In7GaP5As3 [P3m1, trigonal]
functional: PET-OMat-S+D3(BJ) (machine-learned potential)
remark: without LO-TO splitting
highest zone-center phonon frequency: 346 cm⁻¹

BeSnPAs [Cc, monoclinic]
functional: HSE06
remark: without LO-TO splitting
highest zone-center phonon frequency: 574 cm⁻¹

half-Heusler YNiBi, +2% (001) biaxial strain
functional: r2SCAN
remark: without LO-TO splitting
highest zone-center phonon frequency: 177 cm⁻¹

Ta2V3Rh [R-3m]
functional: BLYP
remark: without LO-TO splitting
highest zone-center phonon frequency: 360 cm⁻¹

Cu2CdSiSe4 [I-42m, tetragonal]
functional: PBEsol
remark: without LO-TO splitting
highest zone-center phonon frequency: 401 cm⁻¹

BaSr2MgAs2O [I4mm]
functional: MACE-MPA-0 (machine-learned potential)
remark: without LO-TO splitting
highest zone-center phonon frequency: 286 cm⁻¹

In2Al3AsSb4 [R3m]
functional: PET-OMat-S (machine-learned potential)
remark: without LO-TO splitting
highest zone-center phonon frequency: 342 cm⁻¹

As2S2Se [Immm]
functional: LDA
remark: without LO-TO splitting
highest zone-center phonon frequency: 264 cm⁻¹